First-principles data

1. Y₂RuAgC [P4/mmm, no. 123]: MS-PBEl ΔEf -0.42 eV per atom
2. O [P42/mnm], at 4.5 GPa: r²SCAN+SOC maximum local spin moment 0.831 μB, largest orbital moment magnitude on any atom 0.001 μB
3. Pb₂SeTe [R3̄m, no. 166], +3% equibiaxial strain in (0001): r²SCAN mean atomic volume 33.0 Å³/atom
4. H₄SnAs₂F₂ [C2/m, no. 12]: r²SCAN+D3(BJ) mean distance d_avg of the 2 nearest atoms from the As site 1.497 angstrom
5. TaTiCo₆ [P4/mmm, no. 123]: r²SCAN mean atomic volume 11.4 Å³/atom
6. SnPb₃S₈ [R3̄, no. 148]: rev-vdW-DF2 (remark: doubtful) electron effective mass m* 0.70 m₀
7. barium thioaluminate (BaAl₂S₄) [Cccm, no. 66]: PBEsol low-frequency dielectric constant 8.1
8. CsKSb₂O₄ [C2, no. 5]: PBEsol (remark: without LO-TO splitting) highest phonon wavenumber at q = 0 (without LO–TO splitting) 597 1/cm
9. Ba2GeTe4 [P21/m]: PET-OMat-S (machine-learned potential) mean atomic volume 39.6 Å³/atom
10. Zn₂CdTeO₆ [R3, no. 146]: PBEsol (remark: doubtful) orientationally averaged electronic relative permittivity εr,∞ 4.927, direction-averaged n(0) 2.220
11. Zr6NiGa2 [P-62m], at 6 GPa: WC theoretical Eg 0.00 eV
12. CaInAlGe₂ [P3m1, no. 156]: MACE-MPA-0 (machine-learned potential) (remark: without LO-TO splitting) highest phonon wavenumber at q = 0 (without LO–TO splitting) 227 1/cm
13. K2GaF5 [P4/mmm]: SG4 mean atomic volume 17.5 Å³/atom
14. CaRh3GaGe [P-6m2]: WC (remark: doubtful) density of states N(E) averaged over approximately EF ± 0.2 eV 0.553 states/eV per atom
15. Ba₂AgCu [P4/mmm, no. 123]: rev-vdW-DF2 density of states N(E) averaged over approximately EF ± 0.2 eV 0.975 states/eV per atom
16. K₃Br₂ClF₆ [C2/m, no. 12]: r²SCAN ΔEf -1.88 eV per atom
17. Ti₂Rh [I4/mmm, no. 139], -2.4% equibiaxial strain in (001): HSE06 theoretical Eg 0.00 eV [observed: unstrained Ti2Rh (phase not stated): band gap 0 eV (a metal, no gap)]
18. ZrVW₂N₂ [Amm2, no. 38]: r²SCAN mean atomic volume 12.7 Å³/atom
19. InGa3Al4P8 [R3m]: AM05 theoretical Eg (direct) 1.388 eV
20. ScNi₂Pb [Fm3̄m, no. 225]: SevenNet-l3i5 (machine-learned potential) GH 32.33 GPa, polycrystalline Young's modulus (Hill) 87.48 GPa, single-crystal elastic constant C11 118.6 GPa, single-crystal elastic constant C12 89.52 GPa, single-crystal elastic constant C44 54.71 GPa, Poisson's ratio νH in the Hill approximation 0.353
21. Ni3In2Sn [P6/mmm]: PBEsol mean atomic volume 16.7 Å³/atom
22. MgHfZn [P4/nmm, no. 129]: HSE06 mean atomic volume 19.6 Å³/atom
23. ZnY₂Sc [P4/mmm, no. 123]: PBEsol density of states N(E) averaged over approximately EF ± 0.2 eV 1.370 states/eV per atom, avg. Fermi velocity vF 2.130 10⁵ m/s, GH 29.41 GPa, polycrystalline Young's modulus (Hill) 74.55 GPa, single-crystal elastic constant C11 92.98 GPa, single-crystal elastic constant C12 29.35 GPa
24. Rb₄Li₂BiSb [Amm2, no. 38], under uniaxial strain of +3% in the [001] direction: rev-vdW-DF2 elastic strain energy 1.845 meV atom⁻¹, uniaxial normal stress (compression negative) 0.476 GPa
25. Ir₅Ni [P4/mmm, no. 123], -2% equibiaxial strain in (110): HSE12 theoretical Eg 0.00 eV
26. hexagonal barium bromide [P6̄2m, no. 189]: r²SCAN+D3(BJ)-ATM orientationally averaged electronic relative permittivity εr,∞ 3.489, direction-averaged n(0) 1.868, refractive index difference ne − no -0.025 [observed: BaBr2 (Pnma): refractive index 1.793 (at 589 nm)]
27. Al₃PSb₂ [Imm2, no. 44]: mTASK theoretical Eg (direct) 1.938 eV
28. CsCaP [P4/nmm, no. 129]: LDA (remark: without LO-TO splitting) highest phonon wavenumber at q = 0 (without LO–TO splitting) 256 1/cm
29. Zr₃S₅Te [P3m1, no. 156], under uniaxial strain of +3% in the [112̄0] direction: HSE06+D3(BJ) mean atomic volume 22.8 Å³/atom
30. NaBeAs [P6̄m2, no. 187]: PBEsol (remark: without LO-TO splitting) highest phonon wavenumber at q = 0 (without LO–TO splitting) 588 1/cm
31. Y₆P₃TeS₂ [C2/m, no. 12]: PET-OMAD-S (machine-learned potential) lowest zone-center optical phonon frequency (negative if imaginary) 96.89 1/cm
32. Ir2NiGa [P4/mmm]: PBEsol a-axis lattice constant 4.182 angstrom, lattice parameter c 2.956 angstrom, crystallographic density Dx 16.47 g/cm^3, ⟨dNN⟩ 2.561 angstrom